First-principles data

When Cu3O4 (P-1, #2) is calculated with r2SCAN meta-GGA, the formation enthalpy is -0.60 eV/atom.

When Er2TiS5 (P21/m, #11) is calculated with r2SCAN+rVV10, the formation enthalpy is -1.98 eV/atom.

We ran r2SCAN meta-GGA on SmAgUO5 (P-1, #2) and found that its formation enthalpy is -2.88 eV/atom.

When Ir4Ge3 (P21/m, #11) is calculated with r2SCAN meta-GGA, the formation enthalpy is -0.24 eV/atom.

When BaNi(SeO3)2 (R-3, #148) is calculated with r2SCAN+U, the formation enthalpy is -1.60 eV/atom.

We ran r2SCAN meta-GGA on MnFeGa2 (R-3m, #166) and found that its formation enthalpy is -0.14 eV/atom.

We ran r2SCAN+rVV10 on NiSe4 (C2/m, #12) and found that its formation enthalpy is 0.04 eV/atom.

When MgCdSe2 (I-42d) is calculated with r2SCAN+rVV10, the formation enthalpy is -1.09 eV/atom.